Calculated properties

| crystal | space group | case | functional | result |
|---|---|---|---|---|
| orthorhombic W2C | No. 58 | - | LDA (VWN) | density of states within about 0.2 eV of the Fermi energy 0.508 states/eV per atom |
| orthorhombic Ru3Co5 | No. 25 | - | PBE | density of states within about 0.2 eV of the Fermi energy 1.190 states/eV per atom; spin polarisation in the vicinity of the Fermi level -6.56 %; largest single-site spin moment (m_max) 1.603 Bohr magnetons |
| tetragonal Ba2TiTaO6 | No. 123 | (001) plane strained biaxially by -3%, remaining dimensions unchanged | PBEsol | average nearest-neighbor distance 2.123 Å; minimum first-shell coordination distance d_min of O 1.956 Å; largest O–ligand distance in the first coordination shell 2.029 Å |
| rhombohedral Zn2HfGeO6 | No. 146 | - | SevenNet-0 (machine-learned potential) | Hill-averaged shear modulus GH 81.29 GPa; VRH-averaged elastic modulus E 214.2 GPa; elastic stiffness c11 334.2 GPa; elastic stiffness c12 159.3 GPa; elastic stiffness c13 131.8 GPa; elastic stiffness c33 266.0 GPa |